DFT results

| Formula | Space group | Case | Functional | Remark | Result |
|---|---|---|---|---|---|
| an N dangling bond (backed by two Si) with added F near the interface of nitrided SiO2 on Si0.75Ge0.25(110) strained to Si | - | 0.2 Å into the Si0.75Ge0.25 from interface 2 | r2SCAN meta-GGA | one site in one model; the defect moves or rebonds away from this site; the site was built around H, so may be tight; a lower structure may be missing; not checked against measurements | passivation reaction energy relative to F2 molecules, with the Fermi level at Si0.75Ge0.25 midgap (negative if exothermic) -0.28 eV; defect passivation reaction energy from HF evolving 1/2 H2, exothermic negative, EF at midgap of Si0.75Ge0.25 2.54 eV |
| W | Pm-3n, No. 223 | B–vacancy complex, most stable of the nonequivalent W vacancy sites, B neighboring 8 W | r2SCAN+rVV10 on rescaled r2SCAN geometries | not checked against measurements | ZPE-uncorrected E_bind(B_i–vacancy) with attraction taken as positive 3.29 eV; vacancy trap binding energy for the boron interstitial (attraction positive, r2SCAN ZPVE included) 3.35 eV |
| Si dangling-bond defect backed by Ge, O and Si, one each, near the interface of HfO2/SiO2 on Si0.75Ge0.25(001) strained to Si | - | 0.6 Å into the Si0.75Ge0.25 from interface 1, the upper (001) face of Si0.75Ge0.25 against SiO2, total charge 0, reaction: Si• + H2 → Si-H + H | HSE06 hybrid DFT | one path at one site in one model; this method missed its lab check | reaction energy from isolated reactants to isolated products 1.02 eV |
| α-cristobalite SiO2(101) with 4.9 single silanols per nm² | - | band of the antisymmetric N-C stretch of CH3 bonded to N (mixed with the rock of CH3 bonded to N; the lower in wavenumber of 2 such; one mode per cell) at the reacting site after the step O-H* + SiMe2(NMe2)2 → O-SiMe(NMe2)2* + CH4, 1.6 nm² cell | DFT (PBEsol) | the product may have lower forms | average length of the bonds undergoing the stretching vibration 1.465 Å |
| non-crystalline In-Zn oxide of metal composition In:Zn = 5:1 | - | In atom (bonded to 6 O; 3.46 Å from the defect) at an O vacancy with one H 2.3 Å away (charge -1; as H on metal; the missing O was bonded to 1 In and 2 Zn; the metals nearest to the vacant site are Zn at 1.5 Å, Zn at 1.6 Å, In at 1.8 Å, In at 3.0 Å and In at 3.7 Å) | r2SCAN meta-GGA | not checked against measurements; a learned potential made the glass; it may ionize in a larger cell; metals trap two of the electrons, and in HSE06 such forms are almost never as stable as charge +1; without the cell's charged background, about 0.2 eV higher per unit of positive charge; with the core hole its sign may differ | initial-state In 1s core-level binding energy shift relative to the In average in the defect-free film -0.26 eV; initial-state In 1s core-level binding energy shift relative to the same atom in the defect-free structure -0.06 eV |
| baddeleyite (ZrO2) | - | substitutional magnesium on the zirconium site adjacent to substitutional titanium on the zirconium site, charge -2, atom: Ti with 7 O at 1.80 to 2.39 Å, part of the defect | PBEsol ΔSCF on r2SCAN geometries | such values missed their lab check, which had only other elements | Ti 2p core-level shift with respect to Ti_Zr in the 0 charge state -0.52 eV |
| ZnTe:Br (F-43m, [Br] = 1.1×10²¹ cm⁻³, 6.25% of the Te sublattice) | - | periodic impurity array (q = 0), undoped r2SCAN+rVV10 latt. params., w/o SOC | HSE06 on r2SCAN geometries | this method missed its lab check; the band is ill-defined at some k-points; the mass is rough, as the band is strongly mixed; the sampled k-points may miss some valleys | conduction-electron optical mass m_opt 0.312 m_e; unscreened plasma energy ħω_p 2.22 eV |
| a-In–Ga–Zn–O with cation ratio In:Ga:Zn = 2:3:1 | - | Ga atom (neighbours O at 1.80, 1.85, 1.88 and 1.90 Å; nearest metal Ga at 3.18 Å), defect-free, melt-quenched sample 5 | LAK ΔSCF on r2SCAN geometries | not checked against measurements; a learned potential made the glass | Ga 2p XPS binding energy shift vs. the mean over Ga atoms in the defect-free film -0.20 eV |